Simulation summary

## MoPt4S6Se4 (space group P3m1)
HSE06 results
DOS within ~0.4 eV of E_F: 0.106 states/eV per atom

## MnSn₆ (space group Cmcm, #63)
r2SCAN results
DOS within ~0.4 eV of E_F: 0.518 states/eV per atom
electron spin polarization in an energy window around E_F: -6.24 %
highest spin moment of any atom: 3.631 μ_B

## InYO₂ (space group Pmmm, #47)
r2SCAN results
DOS within ~0.4 eV of E_F: 0.101 states/eV per atom

## TiCoRhSi (space group Cmmm), +2% biaxial strain in the (001) plane
r2SCAN+rVV10 results
DOS within ~0.4 eV of E_F: 0.583 states/eV per atom